Computed values

formula & symmetry & case & method & lowest optical phonon at the zone centre (negative if imaginary) [cm⁻¹] \\
\hline
Na4 S1 Se1 & P4/mmm & (001) in-plane biaxial strain of -1% & PET-MAD-S 1.6 (machine-learned potential) & 120.4 \\
Li1 N1 Pb1 & P42/mmc & under an applied pressure of 1.5 GPa & PET-MAD-S 1.6 (machine-learned potential) & -170.0 \\